First-principles data

We ran r2SCAN on orthorhombic CeCo3Al6 [#63] and found that its largest atomic moment is 0.92 μB, its magnetisation is 0.02 T and its size of the spin polarisation at Fermi level is 15 %.

We ran r2SCAN on tetragonal KLaMn4P4 [#123] and found that its largest atomic moment is 3.55 μB, its magnetisation is 0.00 T, its size of the spin polarisation at Fermi level is 0.0 % and its lead of parallel spins over the best other order is -338 meV per magnetic atom.

When rhombohedral MgNiO2 [#166] is calculated with r2SCAN+U, the largest atomic moment is 1.69 μB, the magnetisation is 0.00 T and the lead of parallel spins over the best other order is -3 meV per magnetic atom.

We ran r2SCAN on triclinic CrTaO2(OH)4 [#1] and found that its largest atomic moment is 2.37 μB, its magnetisation is 0.00 T and its lead of parallel spins over the best other order is -3 meV per magnetic atom.

When GeNbO4 [I41/a] is calculated with r2SCAN+rVV10, the largest atomic moment is 0.53 μB, the magnetisation is 0.00 T and the lead of parallel spins over the best other order is -1 meV per magnetic atom.

We ran r2SCAN+U+rVV10 on orthorhombic chromium tantalate [#65] and found that its largest atomic moment is 2.44 μB, its magnetisation is 0.00 T and its lead of parallel spins over the best other order is -6 meV per magnetic atom.

When Cu3(SeO3)2Cl2 [C2/m] is calculated with r2SCAN+rVV10, the largest atomic moment is 0.63 μB and the magnetisation is 0.00 T.

When hexagonal CsLaFeO3 [#194] is calculated with r2SCAN+U, the largest atomic moment is 3.24 μB, the magnetisation is 0.00 T and the lead of parallel spins over the best other order is -5 meV per magnetic atom.

When cubic Laves phase PuPt2 is calculated with PBE, the largest atomic moment is 5.06 μB, the magnetisation is 1.06 T, the size of the spin polarisation at Fermi level is 85 % and the lead of parallel spins over the best other order is 27 meV per magnetic atom.

We ran r2SCAN on MgV4O5 [C2/m] and found that its largest atomic moment is 2.08 μB, its magnetisation is 0.00 T and its lead of parallel spins over the best other order is -393.1 meV per magnetic atom.

We ran r2SCAN on cubic K2NaMoF6 [#225] and found that its largest atomic moment is 1.69 μB, its magnetisation is 0.00 T and its lead of parallel spins over the best other order is -1 meV per magnetic atom.

We ran PBE on Cs2CuF6 [Fm-3m] and found that its largest atomic moment is 0.50 μB, its magnetisation is 0.06 T, its size of the spin polarisation at Fermi level is 100 % and its lead of parallel spins over the best other order is 6 meV per magnetic atom.